Computed values

## MoCrIr6 [P4/mmm], -1.5% uniaxial strain along [100]
r²SCAN results
net spin moment: 0.3 Bohr magnetons per atom

## IrAlF$_{6}$ [R-3]
SevenNet-0 (machine-learned potential) results
VRH shear modulus G: 29.93 GPa
Hill Young's modulus E$_{H}$: 67.60 GPa
elastic stiffness c11: 63.40 GPa
elastic stiffness c12: -9.70 GPa
elastic stiffness c13: 29.10 GPa
elastic stiffness c33: 82.76 GPa

## La$_{2}$Ru$_{3}$CoAl$_{4}$ [P-4m2]
r²SCAN results
incompressibility: 104 GPa

## BaSrAg$_{2}$BiSb [Imm2]
r²SCAN results
density: 6.864 g/cm^3
mean NN distance: 3.064 angstrom
unit-cell edge length a: 4.884 angstrom
unit-cell edge length b: 18.07 angstrom
lattice constant c: 8.458 angstrom
average of the 3 shortest interatomic distances from the Bi site: 2.820 angstrom

## Ba$_{2}$PdS [Imma]
HSE12s results
remark: doubtful: it includes the strain energy of another functional's geometry
energy per atom referenced to the R-3m atomic arrangement: -3.307 meV per atom

## TiMo$_{2}$Si$_{2}$C$_{5}$ [P3m1]
PET-OMAD-S (machine-learned potential) results
E$_{form}$: 0.1 eV atom⁻¹

## TaVSSe3 [P3m1]
SevenNet-l3i5 (machine-learned potential) results
remark: doubtful: it includes the strain energy of another functional's geometry
E$_{form}$: -0.8 eV atom⁻¹

## PtS [P42/mmc], +0.75% biaxial strain in the (001) plane
GGA-PBEsol results
E(ε) − E(0): 0.784 meV per atom
average of the two in-plane principal stresses (tension taken as positive): 1.217 GPa

## Co2Cu4Al [C2/m], -3% biaxial strain in the (001) plane
GAM results
net spin moment: 0.4 Bohr magnetons per atom

## InAu$_{2}$Sb [P4/mmm], [100] axis strained uniaxially by +0.5%
GGA-PBEsol results
remark: doubtful: the k-mesh, or the interpolation on it, may be too coarse
E(ε) − E(0): 0.087 meV per atom
σ (uniaxial, tension positive): 0.176 GPa

## Y2AuPt3 [P4mm]
SevenNet-0 (machine-learned potential) results
V/N: 20 A^3/atom

## Hf$_{5}$ZrGa$_{2}$O$_{2}$ [Amm2]
MACE-MPA-0 (machine-learned potential) results
E$_{form}$: -1.4 eV atom⁻¹

## TiW$_{2}$MoCo$_{8}$ [P3m1]
r²SCAN results
electronic density of states near the Fermi level (within about 0.4 eV): 1.103 states/eV per atom
spin polarization near E$_{F}$: -31.01 %
maximum site-projected spin moment: 1.708 μ_B

## CoAlF6 [No. 148]
optB88-vdW results
electronic density of states near the Fermi level (within about 0.2 eV): 0.849 states/eV per atom
spin polarization near E$_{F}$: -100 %
maximum site-projected spin moment: 3.115 μ_B

## Mg$_{2}$Ni [Fm-3m]
EAM (force field) results
aggregate compressional wave velocity V$_{P}$: 4.417 km/s
transverse wave speed c$_{T}$ in a polycrystalline solid: 1.392 km/s
elastic Debye temperature θ$_{D}$: 168.1 K
experiment: Mg2Ni (P6222): Debye temperature 420 K (Ni-site Debye temperature only, from gamma-ray scattering, nuclear resonant photon scattering)

## Mg$_{5}$ZnS$_{2}$Te$_{4}$ [P3m1]
SOGGA results
elastic stiffness c13: 29.47 GPa
elastic stiffness c33: 74.96 GPa
elastic stiffness c44: 9.88 GPa
Poisson's ratio (Voigt–Reuss–Hill average): 0.359
aggregate compressional wave velocity V$_{P}$: 4.082 km/s
transverse wave speed c$_{T}$ in a polycrystalline solid: 1.915 km/s